DFT results

* PtNiRh₈Hf₆ (I4/mmm): DFT-PBEsol calculated VBM–CBM gap 0.0 eV
* epsilon-Al₈Fe₅, As dopant on an Al site (As_Al) (12-fold site), 1 in 16: r2SCAN+rVV10 (remark: doubtful: it includes the strain energy of another functional's geometry) substitution energy 1.0 eV
* Mg4MnNi7 (C2221), middle pair: DFT (LDA) N(E) within ~0.4 eV of E_F 0.879 states/eV per atom, largest atomic spin magnetic moment 2.724 μ_B
* ordered Cd₀.₂Hg₀.₈Se₀.₃S₀.₅Te₀.₂ (C2): DFT (r2SCAN) mean separation ⟨d⟩ between selenium and its 4 closest neighbors 2.664 Å, mean separation ⟨d⟩ between sulfur and its 4 closest neighbors 2.589 Å
* GaMgSrGe₂ (100) surface (I-4m2), 6.5 Å film: DFT-PBEsol E_vac − E_F 3.8 eV
* Zr3Nb2N5 (C2/m), (110) surface, 12.0 Å film: PET-MAD-S 1.6 (machine-learned potential) surface energy σ 2.3 J/m²
* Cu₈Au (110) surface (I4/mmm), 10.9 Å film: r2SCAN+SOC (remark: doubtful: it includes the strain energy of another functional's geometry) surface energy σ 1.8 J/m²
* Al₂CuTi₃ (P2/m): vdW-DF3-opt2 N(E) within ~0.4 eV of E_F 0.977 states/eV per atom
* Cd₂K₂F₂BrCl₃ (Pm): DFT-PBEsol electron band mass 0.47 m0
* NpLi₂Na₂O₅ (010) surface (Cm), 9.0 Å film: DFT (r2SCAN) calculated VBM–CBM gap 1.4 eV
* NpTe (Fm-3m), (110) surface, 10.8 Å film: DFT (r2SCAN) (remark: doubtful: it includes the strain energy of another functional's geometry) surface energy σ 0.4 J/m²
* Rh₂Mg₂Sr (100) surface (P4/mbm), 11.6 Å film: DFT-PBEsol surface energy σ 1.5 J/m²
* Cu₂LaO₄ (I4₁/a): DFT (r2SCAN) unit-cell parameter a 5.877 Å, c 9.737 Å
* Zn₂SnCdO₄ (Pm), neutral Cd on the Zn site (Cd_Zn) (site 2 of 2), 32-atom cell, from the pure elements: vdW-DF-cx (remark: doubtful: a label or description may not fit the structure that was computed) defect formation enthalpy ΔH_f 1.1 eV
* Hf5N4 (R-3m), O substituting for N (site 2 of 2), 1 in 16: vdW-DF3-opt2 N(E) within ~0.4 eV of E_F 0.418 states/eV per atom
* Bi2Sb2Ga2Te9 (C2/m): rev-vdW-DF2 mean separation ⟨d⟩ between bismuth and its 6 closest neighbors 3.147 Å
* AuPd₂Ba (11-20) surface (R-3m), 9.2 Å film: r2SCAN+SOC E_vac − E_F 3.6 eV
* GeSi₅ (Cc), neutral missing Si atom (v_Si) (site 2 of 5), 72-atom cell: DFT-PBEsol (remark: doubtful) total spin moment m_s of the cell 0.500 μ_B, largest atomic spin magnetic moment 0.087 μ_B
* BaB6 (Pm-3m), (110) surface, 6.0 Å film: PBEsol+D3 (remark: doubtful) E_vac − E_F 4.5 eV [lab value: BaB6 (Pm-3m): work function = 3.45 eV (thermionic emission)]
* CdLiRbS₂ (010) surface (C2/m), 8.4 Å film: HISS (remark: doubtful: it includes the strain energy of another functional's geometry) surface energy σ 0.4 J/m²
* PtCaSb (Pnma), Bi dopant on a Sb site (Bi_Sb), 1 in 8: r2SCAN+SOC (remark: doubtful: it includes the strain energy of another functional's geometry) substitution energy 0.8 eV
* VTe₅, Br dopant on a Te site (Br_Te) (6-fold site) in a sheet, 1 in 30: DFT (r2SCAN) N(E) within ~0.4 eV of E_F 0.343 states/eV per atom, spin polarization P close to the Fermi level 54.84 %, total spin moment m_s of the cell 6.698 μ_B, largest atomic spin magnetic moment 1.733 μ_B
* GaB₂P₃ (Cm): DFT (r2SCAN) unit-cell parameter a 17.83 Å, b 3.388 Å, c 5.705 Å
* Ga₂CuAsS₂ (I-4m2), In dopant on a Ga site (In_Ga), 1 in 10: DFT (r2SCAN) (remark: doubtful) calculated largest eigenvalue gap in the neighborhood of the Fermi level 0.382 eV